Simulation summary

Within r²SCAN, an O atom (bonded to 2 In, 1 Ga and 1 Zn; to 1 In, 1 Ga and 1 Zn without the defect; 3.86 Å from the defect) at an O vacancy (charge +2; the missing O was bonded to 1 In, 1 Ga and 1 Zn; nearest metals In at 2.2 Å, Ga at 2.5 Å, Zn at 2.7 Å, Zn at 2.7 Å and In at 3.5 Å) in non-crystalline In–Ga–Zn oxide with [In]:[Ga]:[Zn] = 3:2:1 (remark: not checked against measurements; a learned potential made the glass; without the cell's charged background, about 0.2 eV higher per unit of positive charge; with the core hole its sign may differ) is found to have an initial-state O 1s binding-energy shift (relative to its element's mean in the defect-free film) of -0.04 eV and an initial-state O 1s binding-energy shift (relative to the same atom without the defect) of 0.11 eV. An O atom (bonded to 4 In; to 3 In without the defect; 2.73 Å from the defect) at an O vacancy holding two H (charge +2; as one H on metal and a hydroxyl; the missing O was bonded to 3 In; nearest metals In at 2.0 Å, In at 2.1 Å, In at 2.3 Å, Zn at 3.4 Å and In at 3.6 Å) in amorphous In-Zn-O with In:Zn = 5:1 was studied in r²SCAN (remark: not checked against measurements; a learned potential made the glass; without the cell's charged background, about 0.2 eV higher per unit of positive charge; with the core hole its sign may differ), where its initial-state O 1s binding-energy shift (relative to its element's mean in the defect-free film) equals 0.60 eV and its initial-state O 1s binding-energy shift (relative to the same atom without the defect) equals 0.36 eV.